Calculated properties

Q: What does PBEsol on HSE06 geometries give for the Cu_Zn-Hᵢ complex in B4 OZn (charge +1, spin 1/2, about Cs symmetry, nucleus: Zn with 4 O at 1.96 to 2.02 Å, 3.04 Å from the atom with the most spin, mean of 2 alike)?
A: The quadrupole coupling eQVzz/h of ⁶⁷Zn is 7.12 MHz and the net spin on the atom (in its Voronoi cell) is 0.004 electrons.

Task: estimate the r2SCAN on HSE06 geometries result for Mn on Ga's site in InGaZnO4 in P2/m (Ga and Zn ordered in rows, charge 0, spin 2, about Cs symmetry, nucleus: Zn with 4 O at 1.97 to 2.03 Å, 3.13 Å from the atom with the most spin, mean of 2 alike).
Answer: quadrupole coupling eQVzz/h of ⁶⁷Zn 8.75 MHz and net spin on the atom (in its Voronoi cell) 0.003 electrons